Simulation summary

SiH2I2 on unpassivated, bare Ta(110) (coverage 0.81 per nm², reacted: split into SiH (on Ta), H (on Ta) and 2 × I (on Ta), 1 Si-H and 2 I-Si bonds opened) was studied in r²SCAN+rVV10 (remark: this method missed its lab check), where its reaction energy for chemisorption from the gas, with reaction at the surface (negative = exothermic) equals -7.63 eV.
SiH(NMe2)3 adsorbed on bare TiN(111), ending in Ti (coverage 1.08 per nm², reacted: split into SiC6H18N3 (on Ti) and H (on Ti), 1 Si-H bond opened) was studied in r²SCAN+rVV10 (remark: this method missed its lab check; the slab's magnetism is unchecked; the slab's magnetism is probably much exaggerated; other products may be lower), where its reaction energy for chemisorption from the gas, with reaction at the surface (negative = exothermic) equals -3.87 eV.
atomic N adsorbed on zinc-blende ZnS(110), with one H2S for each top Zn, a third of them split into SH and H (coverage 0.82 per nm², reacted: NSH2 (with H2S from the surface, on Zn)) was studied in HSE06-D3//r²SCAN+rVV10 (remark: not checked against measurements; the surface is metastable, as it has a lower form; other products may be lower), where its reaction energy for chemisorption from the gas, with reaction at the surface (negative = exothermic) equals -3.39 eV.
H2Se adsorbed on bare monoclinic HfO2(-111) (coverage 0.76 per nm², reacted: split into SeH (on Hf) and H (on O), 1 Se-H bond opened) was studied in ωB97M-V//r²SCAN+rVV10 (remark: not checked against measurements; other products may be lower), where its reaction energy for chemisorption from the gas, with reaction at the surface (negative = exothermic) equals -2.04 eV.
Within r²SCAN+rVV10, SiH2Cl2 on non-hydrogen-terminated diamond(100)(2×1) with symmetric dimer rows (coverage 0.99 per nm², reacted: split into SiHCl2 (on C) and H (on C), 1 Si-H bond opened) (remark: this method missed its lab check; other products may be lower) is found to have a reaction energy for chemisorption from the gas, with reaction at the surface (negative = exothermic) of -4.15 eV.
CoCp(CO)2 adsorbed on Ge(100)-(2×1), with one OH and one H on each dimer, and every OH on the same side of the row (coverage 0.78 per nm², reacted: CoC7H6O3 (with OH from the surface, on Ge)) was studied in r²SCAN+rVV10 (remark: not checked against measurements; other products may be lower), where its reaction energy for chemisorption from the gas, with reaction at the surface (negative = exothermic) equals -1.01 eV.
Within HSE06-D3//r²SCAN+rVV10, Ta(NMe2)5 adsorbed on fluorinated rutile TiO2(110), with 5.2 terminal F and 5.2 bridging F per nm² (coverage 0.87 per nm², reacted: TaC10H30N5F (with F from the surface, unbound), 1 N-N bond formed) (remark: not checked against measurements; electrons probably enter the slab's conduction band, so it's sensitive to the cell and method; depends on the slab's thickness; the surface is metastable, as it has a lower form; other products may be lower) is found to have a reaction energy for chemisorption from the gas, with reaction at the surface (negative = exothermic) of -1.55 eV.
Within r²SCAN+rVV10, Si2H6 adsorbed on hydroxylated bixbyite In2O3(111) with 3.4 × 10¹⁴ bridging OH per cm² (coverage 0.56 per nm², reacted: split into 2 × SiH3 (on O), 1 Si-Si bond opened) (remark: not checked against measurements; electrons probably enter the slab's conduction band, so it's sensitive to the cell and method; other products may be lower) is found to have a reaction energy for chemisorption from the gas, with reaction at the surface (negative = exothermic) of -2.31 eV.
AlMe2(OiPr) adsorbed on fluorinated rutile SnO2(110), with 4.7 terminal F and 4.7 bridging F per nm² (coverage 0.78 per nm², reacted: split into AlC3H7O (on F and O) and C2H6 (unbound), 2 Al-C bonds opened and 1 C-C bond formed) was studied in RPBE-D3//r²SCAN+rVV10 (remark: not checked against measurements; electrons probably enter the slab's conduction band, so it's sensitive to the cell and method; depends on the slab's thickness; counts from the monomer, though the vapour can be largely dimers; other products may be lower), where its reaction energy for chemisorption from the gas, with reaction at the surface (negative = exothermic) equals -4.08 eV.
Within rev-vdW-DF2//r²SCAN+rVV10, SF6/Si0.5Ge0.5(100)-p(2×2), bare surface, buckled dimers (coverage 0.82 per nm², reacted: split into SF3 (on Ge), F (on Ge) and 2 × F (on Si), 3 S-F bonds opened) (remark: the same calculation in r2SCAN+rVV10 missed its lab check; one random arrangement of the alloy; other products may be lower) is found to have a reaction energy for chemisorption from the gas, with reaction at the surface (negative = exothermic) of -7.21 eV.
Hf(NMe2)4 adsorbed on AlN(0001), with OH on three in four of the top Al atoms and H2O on the rest (coverage 1.00 per nm², reacted: HfC8H26N4 (with H2 from the surface, on O), 1 C-H bond opened and 1 N-H bond formed) was studied in r²SCAN+rVV10 (remark: not checked against measurements; the slab has an unscreened polarization field; the surface is metastable, as it has a lower form; other products may be lower), where its reaction energy for chemisorption from the gas, with reaction at the surface (negative = exothermic) equals -2.19 eV.
O2 adsorbed on amorphous Si3N4 with 4.3 F and 4.3 NH per nm² (coverage 0.86 per nm², reacted: split into O (on N) and O (on Si), 1 O-O bond opened) was studied in ωB97M-V//r²SCAN+rVV10 (remark: not checked against measurements; one small patch, and a learned potential made the glass; the surface is metastable, as it has a lower form; other products may be lower), where its reaction energy for chemisorption from the gas, with reaction at the surface (negative = exothermic) equals -0.14 eV.
Within r²SCAN+rVV10, ClF3 adsorbed on Si(111) with monolayer CH3 termination of the top Si atoms (coverage 0.87 per nm², reacted: split into FCl (unbound), CH3F (with CH3 from the surface, unbound) and F (on Si), 2 Cl-F bonds opened) (remark: not checked against measurements) is found to have a reaction energy for chemisorption from the gas, with reaction at the surface (negative = exothermic) of -4.59 eV.
SiH2I2 on the bare GaN(10-10) surface (coverage 1.01 per nm², reacted: split into SiH2I (on Ga and N) and I (on Ga), 1 I-Si bond opened) was studied in ωB97M-V//r²SCAN+rVV10 (remark: not checked against measurements; other products may be lower), where its reaction energy for chemisorption from the gas, with reaction at the surface (negative = exothermic) equals -3.75 eV.
Within ωB97M-V//r²SCAN+rVV10, MoF6 adsorbed on hydroxylated β-Ga2O3(010), with 5.8 terminal OH and 5.8 bridging OH per nm² (coverage 0.73 per nm², reacted: split into MoOF5 (with O from the surface, on Ga) and F (on Ga), 1 Mo-F bond opened) (remark: not checked against measurements; other products may be lower) is found to have a reaction energy for chemisorption from the gas, with reaction at the surface (negative = exothermic) of -1.63 eV.
Within rev-vdW-DF2, WCl5 adsorbed on bare θ-TaN(0001), ending in Ta (coverage 1.12 per nm², reacted: split into WCl2 (on Ta) and 3 × Cl (on Ta), 3 W-Cl bonds opened) (remark: the same calculation in r2SCAN+rVV10 missed its lab check; the surface is metastable, as it has a lower form; other products may be lower) is found to have a reaction energy for chemisorption from the gas, with reaction at the surface (negative = exothermic) of -9.06 eV.